[PBE0-D3(BJ)//ωB97X-D3(BJ)] gaseous TaCl4(NiPr2), name: tetrachloro(diisopropylamido)tantalum (remark: not checked against measurements; the ion is at best metastable): adiabatic ionization energy = 8.08 eV
[HSE06 on r2SCAN geometries] amorphous InGaZnO_x (In/Ga/Zn molar ratio 1/3/6), Zn atom (bonded to 4 O; to 5 O without the defect; 3.52 Å from the defect) at an O vacancy holding one H (charge +1; as H on metal; the missing O was bonded to 1 Ga and 3 Zn; nearest metals Zn at 1.6 Å, Ga at 2.3 Å, Zn at 2.5 Å, Ga at 3.0 Å and Zn at 3.2 Å) (remark: such values missed their lab check; a learned potential made the glass): quadrupole coupling C_Q of ⁶⁷Zn = 15.9 MHz